crystal & symmetry & theory & remark & result \\
\hline
TaC & No. 225 & PBEsol on rescaled r²SCAN geometries & not checked against measurements & bulk Sharvin conductance per unit area in the [110] direction at room temperature 1.08 ×10¹⁵ S/m² \\
AuAl2 & No. 225 & PBEsol on rescaled r²SCAN geometries & not checked against measurements & bulk Sharvin conductance per unit area in the [100] direction at room temperature 0.742 ×10¹⁵ S/m² \\